First-principles data

Within DD-PBE0, an O vacancy occupied by a single H atom in amorphous In-W-Zn-O (In:W:Zn = 3:1:2) (remark: a learned potential made the glass; not checked against measurements; leaves out levels buried in the valence band) is found to have a site-to-site standard deviation of the filled Kohn-Sham defect level, q = -1 of 0.35 eV.